Computed values

r²SCAN run on palmierite-type Ba₃P₂O₈ finished: calculated electronic band gap = 5.9 eV